Computed values

Crystal & System & Theory & Remark & Result \\
\hline
polar orthorhombic (Pca21) HfO2 with Be on 3.12% of the cation sites and compensating vacancies on 1.56% of the O sites & (001) film at -2% biaxial strain, one quasi-random Hf31BeO63 cell, uniform polarization reversal with oxygen crossing the cation planes, through Pbcm & r2SCAN+rVV10 & - & volume per cation site (at the transition state) 31.98 Å³; calculated band gap (at the transition state) 3.86 eV \\
aqueous Cd-Se scission with H$_3$PO$_4$ as the etching species (Cd(OH)(H$_2$O)$_2$-SeH cluster for CdSe) & explicit solvation by 3 extra waters, 1 molar etchant, direct channel, not via an adduct & LC-ωPBE-D3(BJ)/SMD//B3LYP-D4 & this method missed its lab check; the change with temperature is unreliable; the metal has fewer neighbors than in many solids, so may react far more easily than its film; the metal may hold too few waters; ωB97M-V's barriers on metals are below measured ones & log10 of the Eyring rate per bond in s⁻¹ (80 °C, 1 mol/L of etchant) 6.0; log10 of the Eyring rate per bond in s⁻¹ (160 °C, 1 mol/L of etchant) 7.5 \\